crystal, symmetry, method, lowest optical-branch frequency at the BZ center (negative for an imaginary mode) [1/cm]
Cs₄SnS₄, P-43m, PET-MAD-S 1.6 (machine-learned potential), 42.77